* TiCoSn (Pnma): hybrid DFT (HSE06) (remark: doubtful: it includes the strain energy of another functional's geometry) formation enthalpy -0.2 eV/atom